crystal & space group & system & method & result \\
\hline
monoclinic HfSn$_2$PtTe$_8$ (hafnium tin platinum telluride) & No. 10 & - & r2SCAN+D3(BJ) & ρ 7.261 g/cm³; mean nearest-neighbour (NN) spacing 2.795 Å; length of lattice vector a 6.491 Å; lattice parameter b 7.990 Å; lattice parameter c 7.194 Å; angle β between the conventional lattice vectors a and c 90.20 deg \\
rhombohedral PtN$_2$O$_2$ & No. 166 & +2.4% uniaxial strain along [1-100] & revTPSS & optical absorption threshold at 10 per micron 2.336 eV; spectral reflectance at 589 nm 24.47 %; refractive index n (λ = 589 nm) 2.957; extinction coefficient at 589 nm 0.037; refractive index n (λ = 193 nm) 1.502; extinction coefficient at 193 nm 0.990 \\
monoclinic Cd$_3$MgS$_2$Te$_2$ & No. 6 & - & DFT-r2SCAN & V/N 30 Å³ per atom \\
orthorhombic Nb$_3$Ru$_6$AlAg$_2$ intermetallic & No. 71 & - & DFT-HSE06 & calculated VBM–CBM gap 0.0 eV \\